* hydroxylated α-cristobalite SiO2(101) (single silanols, 4.9 OH/nm²), reaction O-H* + GeCl4 → O-GeCl3* + HCl (first ligand exchange), simulation cell of area 1.63 nm²: r2SCAN+rVV10 slab HOMO energy vs. vacuum after reaction (any gas-phase product removed) -8.05 eV, E_LUMO − E_vac of the slab after reaction, with any gaseous byproduct removed -3.02 eV, μ_after − μ_before for the surface in this step (per cell, outward component, without any gaseous product) 0.13 e Å
* Si(100)-(2×1), with one NH2 and one H on each dimer, and every NH2 on the same side of the row, reaction N-H* + Zr(NMe2)4 → N-Zr(NMe2)3* + HNMe2 (first ligand exchange), 1.18 nm² cell: r2SCAN+rVV10 (remark: its k-points omit Γ, so the gap may be too wide) pre-reaction HOMO level of the slab relative to E_vac -4.53 eV, slab LUMO energy relative to vacuum before the reaction step -3.01 eV, slab HOMO energy vs. vacuum after reaction (any gas-phase product removed) -4.08 eV
* a-Si3N4 surface at coverages of 4.3 nm⁻² for NH2 and 4.3 nm⁻² for NH, etch step (*N)3Si(NH2) + HF(g) + H2O(g) → (*N)2SiF(NH2) + *NH + H2O(g) (HF breaking the Si-N back bond, with H2O as the proton's relay), four-coordinate Si site, Si-N = 1.72/1.75/1.77/1.77 Å in the initial state, 1.77 Å bond dissociates, 1.16 nm² periodic cell: r2SCAN+rVV10 (remark: one patch of a glass that a learned potential made; one site of one small amorphous model; the surface is metastable, as it has a lower form) E_HOMO (slab, before reaction, vs. vacuum) -4.52 eV, lowest unoccupied level of the slab relative to the vacuum level before reaction -0.78 eV
* amorphous Al2O3 surface bearing 7.2 OH groups per nm², inhibitor layer of butylphosphonic acid (bound by BuPO3H2 + OH* → PC4H10O3* + H2O), A = 1.11 nm², θ = 0.9 molecules nm⁻²: r2SCAN+rVV10 (remark: one patch of a glass that a learned potential made; the slab has a lower form) vacuum-aligned highest occupied level of the slab -6.17 eV, slab CBM vs. vacuum -1.58 eV